Crystal  Space group  System  Theory  Remark  Result
InGaSSe  -  atomically thin sheet, two layers, parallel, Se over In  PBE+D3(BJ)  doubtful  ionisation energy 6.19 eV
CuAu-ordered AlGaN2  P-4m2, #115  1 + 1 superlattice  DFT-PBEsol  -  calculated band gap 2.78 eV
BST50 (BaSrTi2O6)  P4mm, #99  2 + 2 superlattice  DFT-PBEsol  -  hole effective mass (harmonic mean over directions) 1.303 m_e
Ga4PAsBi2  Cm, #8  -  PET-OMat-S (machine-learned potential)  -  formation energy per atom -0.08 eV/atom
gallium antimonide (GaSb)  -  atomically thin sheet, two layers, turned 180°, Sb over Sb  r2SCAN+D3(BJ)  -  density of states within about 0.2 eV of the Fermi energy 0.392 states/eV per atom; interlayer binding energy of the bilayer 0.351 J/m²
Sc2ZrAs2SeS  Pmmm, #47  1 + 1 superlattice  DFT-PBEsol  -  density of states within about 0.4 eV of the Fermi energy 0.359 states/eV per atom
LiAg2Ge  Fm-3m, #225  -  PET-OMat-S (machine-learned potential)  -  formation energy per atom -0.18 eV/atom
Zn4TeSSe2  P3m1, #156  2 + 2 superlattice  PBE+D3  -  calculated band gap 0.38 eV
HfCo2Si  P4/mmm, #123  -  DFT-PBEsol  -  density of states within about 0.4 eV of the Fermi energy 0.692 states/eV per atom
Y2TaNbO8  P-1  2 + 2 superlattice  DFT-PBEsol  -  me* 4.41 m_e
TiRu2Al  P4/mmm, #123  -  DFT-r2SCAN  doubtful: it includes the strain energy of another functional's geometry  formation energy per atom -0.82 eV/atom
platinum dioxide (PtO2)  -  atomically thin sheet, two layers, parallel, O over O  SevenNet-0+D3(BJ) (machine-learned potential)  -  interlayer binding energy of the bilayer 0.214 J/m²